When rhombohedral ordered Sc$_{0.5}$In$_{0.5}$N (R-3m, #166) (-0.75% biaxial strain in the (0001) plane) is calculated with PBEsol, the strain energy is 1.913 meV/atom and the avg. in-plane stress (+ = tension) is -3.402 GPa.
We ran PET-OMat-S (machine-learned potential) on LaLuO3 (Pnma) (+1% uniaxial strain along [100]) and found that its strain energy is 0.875 meV/atom and its uniaxial tensile stress (negative in compression) is 1.924 GPa.
We ran r2SCAN on La2Br4ICl (Amm2) (+1.2% shear strain between [010] and [100]) and found that its strain energy is 0.286 meV/atom and its shear component of the stress tensor is 0.221 GPa.
We ran PBEsol on chalcopyrite ZnSnP2 (I-42d) (-3% uniaxial strain along [110]) and found that its strain energy is 7.126 meV/atom and its uniaxial tensile stress (negative in compression) is -3.450 GPa.